Σ9 (114)[1-10] symmetric tilt grain boundary in bcc Ta; PBEsol + Landauer transport (remark: the same calculation in r2SCAN missed its lab check; may include another fault beside the boundary; may depend on the cell's size); Sharvin-corrected specific resistance: 1.18 fΩ m²; average reflection probability R: 68.0 %; area-normalized Landauer conductance: 0.5775 ×10¹⁵ S/m²
OH/H-terminated Si(100)-(2×1), one OH and one H per dimer with the OH all on one side of the row, with 1.7 OH per nm² replaced by F, reaction OH(surface) + HF(g) → F(surface) + H2O(g), 1.18 nm² surface cell; rev-vdW-DF2//r2SCAN+rVV10 (remark: r2SCAN+rVV10 missed its lab check on metals); mean ΔE_rxn from zero up to this coverage: -0.34 eV; mean reaction energy between 0.8 nm⁻² and this coverage: -0.35 eV
bare W(110) versus amorphous Si3N4 with 4.3 NH2 and 4.3 NH per nm², initial uptake of tetrakis(dimethylamido)hafnium after the inhibitor benzaldehyde (100 Pa; a full layer wherever it stays), precursor at 10 Pa; transition-state theory on optB88-vdW//r2SCAN+rVV10 (no better than guessing on published processes) (remark: r2SCAN+rVV10 missed its lab check on sticking probabilities; first steps on ideal surfaces, not a film's selectivity; one patch of a glass that a learned potential made; the slab has a lower form; this approach missed its lab check on selectivity; uptake on W(110) may be too high); log10 uptake rate on W(110) minus log10 uptake rate on Si₃N₄ at 150 °C: -4.5; log10 uptake rate on W(110) minus log10 uptake rate on Si₃N₄ at 250 °C: -4.0; log10 uptake rate on W(110) minus log10 uptake rate on Si₃N₄ at 350 °C: -3.4
the gas-phase dissociative ionization e⁻ + BHCl2 → BCl2 + H⁺ + 2 e⁻; CCSD(T)//ωB97X-D3(BJ) (remark: not checked against measurements); reaction threshold energy from thermochemistry at 0 K: 18.06 eV